{"formula": "Au4O3", "sg": "I41/amd, no. 141", "xc": "WC", "calculated VBM–CBM gap [eV]": 0.00}
{"formula": "K2CsOI", "sg": "P4/mmm, no. 123", "xc": "HSE06", "calculated VBM–CBM gap [eV]": 1.63}